- amorphous oxide of In and Ga in the atomic ratio 1:5, O atom (bonded to 1 In and 3 Ga at 1.83 to 2.62 Å), melt-quench model no. 5, without defects: LAK on r2SCAN geometries (remark: such values missed their lab check; a learned potential made the glass) oxygen-17 quadrupolar coupling C_Q 3.86 MHz
- amorphous 2:3:1 indium-gallium-zinc oxide, O atom (bonded to 2 Ga and 1 Zn; 2.89 Å from the defect) at an O vacancy (charge 0; the missing O was bonded to 2 Ga and 1 Zn; nearest metals Ga at 1.6 Å, Ga at 1.7 Å, Zn at 2.7 Å, Ga at 3.4 Å and Zn at 3.5 Å): r2SCAN meta-GGA (remark: such values missed their lab check; a learned potential made the glass) oxygen-17 quadrupolar coupling C_Q 6.05 MHz, quadrupolar asymmetry 0.69
- amorphous In-Ga oxide (In:Ga = 1:2), O atom (bonded to 3 Ga at 1.87 to 2.05 Å), defect-free, quenched sample 5: LAK on r2SCAN geometries (remark: such values missed their lab check; a learned potential made the glass) oxygen-17 quadrupolar coupling C_Q 4.43 MHz
- amorphous In-Ga-Zn oxide (In:Ga:Zn = 3:2:1), O atom (bonded to 3 In and 1 Ga; 3.00 Å from the defect) at an O vacancy (charge 0; the missing O was bonded to 2 In and 1 Ga; nearest metals In at 1.5 Å, In at 1.8 Å, Ga at 2.2 Å, In at 3.6 Å and Ga at 3.7 Å): HSE06 on r2SCAN geometries (remark: such values missed their lab check; a learned potential made the glass; the structure isn't a minimum in HSE06) oxygen-17 quadrupolar coupling C_Q -3.26 MHz
- amorphous oxide of Ga and Zn in the atomic ratio 1:1, O atom (bonded to 2 Ga and 1 Zn at 1.80 to 1.95 Å), melt-quench model no. 3, without defects: r2SCAN with semicore states (remark: such values missed their lab check; a learned potential made the glass) oxygen-17 quadrupolar coupling C_Q 5.19 MHz
- amorphous oxide of In and Zn in the atomic ratio 1:1, O atom (bonded to 2 In and 1 Zn at 1.92 to 2.25 Å), melt-quench model no. 7, without defects: LAK on r2SCAN geometries (remark: such values missed their lab check; a learned potential made the glass; the sign means little, as η is near 1) oxygen-17 quadrupolar coupling C_Q -4.20 MHz
- amorphous 3:1:1 indium-gallium-zinc oxide, O atom (bonded to 3 In and 1 Zn; 2.66 Å from the defect) at an O vacancy with one H 4.0 Å away (charge -1; as H on metal; the missing O was bonded to 2 In and 2 Zn; the metals nearest to the vacant site are Ga at 1.6 Å, In at 1.6 Å, Zn at 2.1 Å, Ga at 3.2 Å and Zn at 3.4 Å): LAK on r2SCAN geometries (remark: such values missed their lab check; a learned potential made the glass; it may ionize in a larger cell; metals trap two of the electrons, and in HSE06 such forms are almost never as stable as charge +1) oxygen-17 quadrupolar coupling C_Q 2.99 MHz
- amorphous 1:3:6 indium-gallium-zinc oxide, O atom (bonded to 1 In, 1 Ga and 2 Zn; 3.49 Å from the defect) at interstitial H (charge +1; as a hydroxyl; nearest metals Zn at 2.2 Å, Zn at 2.4 Å, Ga at 2.4 Å, In at 2.7 Å and Zn at 2.8 Å): HSE06 on r2SCAN geometries (remark: such values missed their lab check; a learned potential made the glass) oxygen-17 quadrupolar coupling C_Q 2.86 MHz
- amorphous In-Ga-Zn oxide (In:Ga:Zn = 5:1:6), O atom (bonded to 1 In, 1 Ga and 2 Zn; 3.39 Å from the defect) at an O vacancy holding two H (charge +2; as one H on metal and a hydroxyl; the missing O was bonded to 4 Zn; nearest metals Zn at 1.9 Å, Zn at 1.9 Å, Zn at 2.0 Å, Zn at 2.0 Å and Ga at 3.6 Å): HSE06 on r2SCAN geometries (remark: such values missed their lab check; a learned potential made the glass) oxygen-17 quadrupolar coupling C_Q -1.40 MHz
- amorphous oxide of Ga and Zn in the atomic ratio 1:2, O atom (bonded to 2 Ga and 2 Zn; 3.49 Å from the defect) at an O vacancy (charge +2; the missing O was bonded to 4 Zn; nearest metals Zn at 1.9 Å, Zn at 2.1 Å, Zn at 2.4 Å, Zn at 3.0 Å and Zn at 3.3 Å): LAK on r2SCAN geometries (remark: such values missed their lab check; a learned potential made the glass) oxygen-17 quadrupolar coupling C_Q -3.34 MHz
- amorphous oxide of In and Ga in the atomic ratio 2:1, O atom (bonded to 4 In at 2.12 to 2.23 Å), melt-quench model no. 5, without defects: r2SCAN with semicore states (remark: such values missed their lab check; a learned potential made the glass; the sign means little, as η is near 1) oxygen-17 quadrupolar coupling C_Q 1.55 MHz
- amorphous 5:1:3 indium-gallium-zinc oxide, O atom (bonded to 3 In and 1 Zn at 2.05 to 2.40 Å), melt-quench model no. 5, without defects: LAK on r2SCAN geometries (remark: such values missed their lab check; a learned potential made the glass; the sign means little, as η is near 1) oxygen-17 quadrupolar coupling C_Q 1.59 MHz
- amorphous InGaZnO4, O atom (bonded to 3 In and 1 Ga; 3.05 Å from the defect) at an O vacancy with one H 2.7 Å away (charge -1; as H on metal; the missing O was bonded to 1 In and 3 Zn; the metals nearest to the vacant site are In at 1.4 Å, Zn at 2.2 Å, Zn at 2.4 Å, Zn at 3.0 Å and In at 3.2 Å): LAK on r2SCAN geometries (remark: such values missed their lab check; a learned potential made the glass; metals trap two of the electrons, and in HSE06 such forms are almost never as stable as charge +1; includes a lasting rearrangement of the glass) oxygen-17 quadrupolar coupling C_Q -2.59 MHz
- amorphous oxide of In and Zn in the atomic ratio 1:2, O atom (bonded to 1 In and 3 Zn; 3.22 Å from the defect) at an O vacancy (charge 0; the missing O was bonded to 2 In and 2 Zn; nearest metals Zn at 1.7 Å, In at 2.1 Å, In at 2.1 Å, Zn at 2.7 Å and Zn at 3.3 Å): LAK on r2SCAN geometries (remark: such values missed their lab check; a learned potential made the glass; it may ionize in a larger cell) oxygen-17 quadrupolar coupling C_Q 2.02 MHz
- amorphous 2:1:1 indium-gallium-zinc oxide, O atom (bonded to 4 In; 3.23 Å from the defect) at an O vacancy holding one H (charge +1; as H on metal; the missing O was bonded to 1 In, 2 Ga and 1 Zn; nearest metals Ga at 1.8 Å, Zn at 1.8 Å, In at 2.2 Å, Ga at 2.9 Å and In at 3.7 Å): HSE06 on r2SCAN geometries (remark: such values missed their lab check; a learned potential made the glass) oxygen-17 quadrupolar coupling C_Q 2.23 MHz
- amorphous form of Ga2O3, O atom (bonded to 3 Ga; 2.77 Å from the defect) at an O vacancy (charge +2; the missing O was bonded to 3 Ga; nearest metals Ga at 1.6 Å, Ga at 2.0 Å, Ga at 2.1 Å, Ga at 3.6 Å and Ga at 3.6 Å): LAK on r2SCAN geometries (remark: such values missed their lab check; a learned potential made the glass; includes a lasting rearrangement of the glass) oxygen-17 quadrupolar coupling C_Q 4.97 MHz
- amorphous oxide of Ga and Zn in the atomic ratio 2:1, O atom (bonded to 2 Ga and 2 Zn; to 2 Ga and 1 Zn without the defect; 3.61 Å from the defect) at interstitial H (charge -1; as H on metal; nearest metals Zn at 1.7 Å, Ga at 1.7 Å, Ga at 3.2 Å, Ga at 3.3 Å and Ga at 3.4 Å): HSE06 on r2SCAN geometries (remark: such values missed their lab check; a learned potential made the glass; usually not the lowest form at this charge; includes a lasting rearrangement of the glass) oxygen-17 quadrupolar coupling C_Q 3.92 MHz
- amorphous 1:1:4 indium-gallium-zinc oxide, O atom (bonded to 1 In, 1 Ga and 2 Zn; to 1 In, 1 Ga and 1 Zn without the defect; 3.20 Å from the defect) at an O vacancy holding one H (charge -1; as H on metal; the missing O was bonded to 1 In, 1 Ga and 2 Zn; nearest metals Ga at 1.9 Å, Zn at 2.1 Å, In at 2.4 Å, Zn at 2.6 Å and In at 3.3 Å): LAK on r2SCAN geometries (remark: such values missed their lab check; a learned potential made the glass; it may ionize in a larger cell; metals trap two of the electrons, and in HSE06 such forms are almost never as stable as charge +1; the sign means little, as η is near 1) oxygen-17 quadrupolar coupling C_Q -3.07 MHz
- amorphous oxide of In and Zn in the atomic ratio 2:1, O atom (bonded to 3 In and 1 Zn at 1.93 to 2.55 Å), melt-quench model no. 3, without defects: LAK on r2SCAN geometries (remark: such values missed their lab check; a learned potential made the glass) oxygen-17 quadrupolar coupling C_Q 2.74 MHz
- amorphous oxide of Ga and Zn in the atomic ratio 5:1, O atom (bonded to 2 Ga and 1 Zn; 2.55 Å from the defect) at an O vacancy (charge 0; the missing O was bonded to 2 Ga and 1 Zn; nearest metals Ga at 1.2 Å, Ga at 1.6 Å, Zn at 2.5 Å, Ga at 3.1 Å and Ga at 3.3 Å): LAK on r2SCAN geometries (remark: such values missed their lab check; a learned potential made the glass) oxygen-17 quadrupolar coupling C_Q 4.60 MHz
- amorphous 2:1:2 indium-gallium-zinc oxide, O atom (bonded to 1 In, 1 Ga and 1 Zn at 1.86 to 2.08 Å), melt-quench model no. 5, without defects: LAK on r2SCAN geometries (remark: such values missed their lab check; a learned potential made the glass) oxygen-17 quadrupolar coupling C_Q 5.48 MHz
- amorphous 1:4:1 indium-gallium-zinc oxide, O atom (bonded to 3 Ga at 1.87 to 1.98 Å), melt-quench model no. 4, without defects: LAK on r2SCAN geometries (remark: such values missed their lab check; a learned potential made the glass) oxygen-17 quadrupolar coupling C_Q 5.59 MHz
- amorphous 2:1:3 indium-gallium-zinc oxide, O atom (bonded to 2 In and 2 Zn at 1.91 to 2.25 Å), melt-quench model no. 3, without defects: r2SCAN with semicore states (remark: such values missed their lab check; a learned potential made the glass) oxygen-17 quadrupolar coupling C_Q -1.72 MHz
- amorphous oxide of In and Zn in the atomic ratio 5:1, O atom (bonded to 3 In; 2.88 Å from the defect) at an O vacancy holding two H (charge 0; as two H on metals; the missing O was bonded to 3 In; nearest metals In at 1.8 Å, In at 2.3 Å, In at 2.4 Å, In at 3.1 Å and In at 3.3 Å): LAK on r2SCAN geometries (remark: such values missed their lab check; a learned potential made the glass) oxygen-17 quadrupolar coupling C_Q 5.15 MHz
- amorphous oxide of In and Ga in the atomic ratio 1:1, O atom (bonded to 2 In and 1 Ga at 1.84 to 2.17 Å), melt-quench model no. 5, without defects: r2SCAN with semicore states (remark: such values missed their lab check; a learned potential made the glass) oxygen-17 quadrupolar coupling C_Q 6.20 MHz
- amorphous oxide of In and Zn in the atomic ratio 1:3, O atom (bonded to 1 In and 3 Zn; 3.48 Å from the defect) at an O vacancy holding one H (charge -1; as H on metal; the missing O was bonded to 3 In and 1 Zn; nearest metals In at 1.6 Å, In at 2.0 Å, Zn at 2.3 Å, In at 2.7 Å and In at 3.6 Å): HSE06 on r2SCAN geometries (remark: such values missed their lab check; a learned potential made the glass; it may ionize in a larger cell; metals trap two of the electrons, and in HSE06 such forms are almost never as stable as charge +1) oxygen-17 quadrupolar coupling C_Q 4.01 MHz
- amorphous 4:1:1 indium-gallium-zinc oxide, O atom (of a hydroxyl; neighbours Zn at 2.06 Å (which has 4 O), In at 2.28 Å (6 O), In at 2.32 Å (5 O); H at 0.969 Å; 0.97 Å from the defect) at interstitial H (charge -1; as a hydroxyl; nearest metals Zn at 2.4 Å, In at 2.6 Å, In at 2.7 Å, In at 3.0 Å and In at 3.3 Å): LAK on r2SCAN geometries (remark: such values missed their lab check; a learned potential made the glass; metals trap two of the electrons, and in HSE06 such forms are almost never as stable as charge +1; includes a lasting rearrangement of the glass) oxygen-17 quadrupolar coupling C_Q -6.09 MHz, quadrupolar asymmetry 0.76
- amorphous 10:1:1 indium-gallium-zinc oxide, O atom (bonded to 4 In at 2.07 to 2.28 Å), melt-quench model no. 7, without defects: LAK on r2SCAN geometries (remark: such values missed their lab check; a learned potential made the glass) oxygen-17 quadrupolar coupling C_Q -2.24 MHz
- amorphous oxide of In and Zn in the atomic ratio 1:5, O atom (bonded to 4 Zn; 2.78 Å from the defect) at an O vacancy (charge 0; the missing O was bonded to 1 In and 3 Zn; nearest metals Zn at 1.6 Å, Zn at 2.1 Å, Zn at 2.3 Å, In at 2.6 Å and Zn at 3.3 Å): HSE06 on r2SCAN geometries (remark: such values missed their lab check; a learned potential made the glass) oxygen-17 quadrupolar coupling C_Q 2.19 MHz